DFT results

formula  space group  case  method  remark  atomic volume [Å^3/atom]
tetragonal CdZn3Te4  P-4m2, #115  (001)-plane biaxial strain: -0.8%  PBEsol  -  29.2
Sn7Ge  I-42m  -  GFN1-xTB (tight binding)  doubtful  21.4
Ag2GeS2Te  Cmc21  -  PET-OMat-S (machine-learned potential)  -  25.8
cubic tricopper silicide  Pm-3m, #221  -  HSE06  -  12.0